First-principles data

| Crystal | Symmetry | System | Method | Remark | Result |
|---|---|---|---|---|---|
| GaP | F-43m, cubic | 30° partial dislocation of Shockley type, Burgers vector 1/6⟨112⟩, line along ⟨110⟩, glide plane (111), core structure: glide set, with its core atoms paired along the line, dipole array with cores 19 Å apart | HSE06 on r2SCAN geometries | this method missed its lab check | highest filled level above the bulk valence band (over both cores, with a bulk gap of 2.23 eV) 0.36 eV; lowest empty level above the bulk valence band (over both cores, with a bulk gap of 2.23 eV) 1.96 eV |
| BP | F-43m, cubic | vacancy-type Frank partial dislocation, partial with b = 1/3⟨111⟩ bounding a (111) stacking fault, ξ ∥ ⟨110⟩, lowest-energy core of those found, dipole supercell with cores 13 Å apart | r2SCAN | the same calculation in HSE06 missed its lab check | highest filled level above the bulk valence band (over both cores, with a bulk gap of 1.42 eV) 0.30 eV; lowest empty level above the bulk valence band (over both cores, with a bulk gap of 1.42 eV) 0.93 eV |
| SiC | P63mc, hexagonal | vacancy-type Frank partial dislocation, 4H stacking, ⟨11-20⟩ line with b = 1/4[0001], fault lying in (0001), lowest-energy reconstruction found for the core, dipole array, core spacing 16 Å | HSE06 on r2SCAN geometries | this method missed its lab check | highest filled level above the bulk valence band (over both cores, with a bulk gap of 3.14 eV) 0.56 eV; lowest empty level above the bulk valence band (over both cores, with a bulk gap of 3.14 eV) 2.27 eV |